## InGaAu2S6 (#1)
GGA-PBEsol results
electron effective mass: 0.77 m0

## Cd5SeTe4 (R3m)
DFT-LDA results
remark: doubtful: the gap is so narrow that the bands may be inverted
electron effective mass: 0.04 m0

## CaMgMn3O8 (Cm)
GGA-PBEsol results
remark: doubtful
electron effective mass: 2.05 m0

## K4AgAuSb2 (#12)
SCAN results
electron effective mass: 0.37 m0